Calculated properties

According to DFT (r2SCAN), HfTiAs (I4/mmm) has an electrons per atom (filled shells, Hf 5d) of 3.2, a band centre from the Fermi level (filled shells, Hf 5d) of -2.65 eV, an electrons per atom (filled shells, Ti 3d) of 3.1, a band centre from the Fermi level (filled shells, Ti 3d) of -1.51 eV, an electrons per atom (filled shells, As 4s) of 1.4 and a band centre from the Fermi level (filled shells, As 4s) of -12.41 eV. At the r2SCAN+U+rVV10 level, CuNiF2 (copper nickel fluoride) (R-3m, no. 166) shows an electrons per atom (filled shells, Cu 3d) of 9.9, a band centre from the Fermi level (filled shells, Cu 3d) of -1.41 eV, an electrons per atom (filled shells, Ni 3d) of 8.2, a band centre from the Fermi level (filled shells, Ni 3d) of -6.16 eV, an electrons per atom (filled shells, F 2p) of 5.7 and a band centre from the Fermi level (filled shells, F 2p) of -8.05 eV. According to r2SCAN+U, NaWF6 (sodium tungsten fluoride) (C2/m, no. 12) has an electrons per atom (filled shells, W 5d) of 2.9, a band centre from the valence band top (filled shells, W 5d) of -5.86 eV, an electrons per atom (filled shells, F 2p) of 5.5 and a band centre from the valence band top (filled shells, F 2p) of -5.10 eV. At the DFT (r2SCAN) level, Sr2InGe (strontium indium germanide) (Amm2, no. 38) shows an electrons per atom (filled shells, In 5s) of 1.4, a band centre from the Fermi level (filled shells, In 5s) of -5.21 eV, an electrons per atom (filled shells, In 5p) of 2.7, a band centre from the Fermi level (filled shells, In 5p) of -1.50 eV, an electrons per atom (filled shells, Ge 4s) of 1.6 and a band centre from the Fermi level (filled shells, Ge 4s) of -7.79 eV. According to r2SCAN+rVV10, Ca3Sb2F (Pnma, no. 62) has an electrons per atom (filled shells, Sb 5s) of 1.8, a band centre from the Fermi level (filled shells, Sb 5s) of -8.57 eV, an electrons per atom (filled shells, Sb 5p) of 4.7, a band centre from the Fermi level (filled shells, Sb 5p) of -1.59 eV, an electrons per atom (filled shells, F 2p) of 5.8 and a band centre from the Fermi level (filled shells, F 2p) of -6.75 eV. At the DFT (r2SCAN) level, BaSr3Ca12 (P4/mmm) shows an electrons per atom (filled shells, Ba 5p) of 6.0 and a band centre from the Fermi level (filled shells, Ba 5p) of -14.35 eV. According to r2SCAN+U, NaV(HPO4)2 (C2/c, no. 15) has an electrons per atom (filled shells, O 2p) of 5.0 and a band centre from the valence band top (filled shells, O 2p) of -4.57 eV. According to DFT (r2SCAN), intermetallic Cu2HfIn (Fm-3m, no. 225) has an electrons per atom (filled shells, In 5p) of 2.8 and a band centre from the Fermi level (filled shells, In 5p) of -3.73 eV. According to DFT (r2SCAN), Sr2RhAu3In4 (P-4m2) has an electrons per atom (filled shells, In 5p) of 2.4 and a band centre from the Fermi level (filled shells, In 5p) of -2.77 eV. According to r2SCAN+U, MnMoO3(SeO3)·H2O (P-1, no. 2) has an electrons per atom (filled shells, Se 4p) of 2.1, a band centre from the valence band top (filled shells, Se 4p) of -5.92 eV, an electrons per atom (filled shells, O 2p) of 4.8 and a band centre from the valence band top (filled shells, O 2p) of -4.12 eV. According to DFT (r2SCAN), Y2Ir4GaGe3 (yttrium iridium gallium germanide) (P-4m2, no. 115) has an electrons per atom (filled shells, Ga 4p) of 2.2, a band centre from the Fermi level (filled shells, Ga 4p) of -3.97 eV, an electrons per atom (filled shells, Ge 4s) of 1.3, a band centre from the Fermi level (filled shells, Ge 4s) of -9.77 eV, an electrons per atom (filled shells, Ge 4p) of 2.8 and a band centre from the Fermi level (filled shells, Ge 4p) of -4.25 eV. At the r2SCAN+rVV10 level, TlCeS2 (thallium cerium sulfide) (R-3m, no. 166) shows an electrons per atom (filled shells, S 3p) of 4.6 and a band centre from the valence band top (filled shells, S 3p) of -3.16 eV.